DFT results

Q: What does HSE06 on r2SCAN geometries give for an O atom (neighbours Ga at 1.85 Å (which has 5 O), Zn at 2.02 Å (4 O), In at 2.09 Å (4 O); 3.32 Å from the defect) at an O vacancy holding two H (charge 0; as two H on metals; the missing O was bonded to 2 In and 1 Ga; nearest metals In at 2.0 Å, Ga at 2.0 Å, In at 2.9 Å, Ga at 3.6 Å and Ga at 3.9 Å) in amorphous InGaZnO4 (a-InGaZnO4) (remark: such values missed their lab check; a learned potential made the glass; includes a lasting rearrangement of the glass)?
A: The ¹⁷O quadrupolar coupling constant C_Q is 5.32 MHz and the EFG asymmetry parameter η is 0.51.